Computed values

Br on Se's site in free-standing monolayer 2H-WSe2; HSE06; ground-state charge for electron chemical potential at midgap 1 e; most positive thermodynamically stable charge 1 e; most negative thermodynamically stable charge 0.00 e
N on O's site in free-standing monolayer SnO; HSE06; ground-state charge for electron chemical potential at midgap -1 e; most positive thermodynamically stable charge 1 e; most negative thermodynamically stable charge -1 e
Sn_Se point defect in unsupported puckered 2D SnSe; HSE06; ground-state charge for electron chemical potential at midgap 0.00 e; most positive thermodynamically stable charge 2 e; most negative thermodynamically stable charge -2 e
Pd adatom on a freestanding 2H-MoS2 monolayer; HSE06; ground-state charge for electron chemical potential at midgap 0.00 e; exclusively stable charge state 0.00 e